DFT results

## AlCl3* → AlCl2* + Cl* elementary reaction on Al-terminated Al3Ta ((110) facet) with an Cl precoverage of 8.6 per nm², 1.4 nm² cell
rev-vdW-DF2 results
remark: this method missed its lab check on clean surfaces' barriers; the layer has a lower arrangement that the search missed; the barrier may be far too high, as the path may not begin at the reactant's lowest pose; the surface itself rearranges; may include a further rebuilding of the surface; no saddle, and the path may rise further
energy of the proposed path's top relative to the gas-phase reactant: 1.09 eV

## reaction NiCp(NO)* → Ni(cyclo[CCHCHCHCH])(NO)* + H* on Ni-terminated δ-Ni2Si(100) (axes b < a < c) precovered with 3.8 Cl per nm², 1.05 nm² cell
RPBE//rev-vdW-DF2 results
remark: the layer rearranges into a higher form than its reference, and a lower one may exist; no saddle was found on the path
energy of the proposed path's top relative to the gas-phase reactant: 1.11 eV
energy of the proposed path's top less that on the clean surface, both relative to the gas: 1.23 eV